tetragonal Pb2Mo2NO5 (space group P4/mmm, no. 123) by r²SCAN => cell volume per atom 12.7 Å^3/atom